Computed values

With transition-state theory on optB88-vdW//r²SCAN+rVV10 (no better than guessing on published processes), we obtain for the initial uptake of tricarbonyl(cycloheptatriene)molybdenum after the inhibitor acetylacetone (enol) (100 Pa; a layer with a one-molecule gap in each cell wherever it stays) on clean molybdenum (110) versus OH-terminated amorphous SiO2 (4.1 OH/nm²) (precursor at 10 Pa) (remark: r2SCAN+rVV10 missed its lab check on sticking probabilities; first steps on ideal surfaces, not a film's selectivity; one patch of a glass that a learned potential made; the limits are for a further step that takes 1 s or no time; the slab has a lower form; this approach missed its lab check on selectivity; uptake on Mo(110) is rough; uptake on SiO2 may be too low) a lower limit of log10 of the uptake rate on Mo(110) over that on SiO2 (150 °C) of -9.1, a lower limit of log10 of the uptake rate on Mo(110) over that on SiO2 (250 °C) of -8.5, a lower limit of log10 of the uptake rate on Mo(110) over that on SiO2 (350 °C) of -9.6, a upper limit of log10 of the uptake rate on Mo(110) over that on SiO2 (150 °C) of 3.7, a upper limit of log10 of the uptake rate on Mo(110) over that on SiO2 (250 °C) of 6.5 and a upper limit of log10 of the uptake rate on Mo(110) over that on SiO2 (350 °C) of 8.1.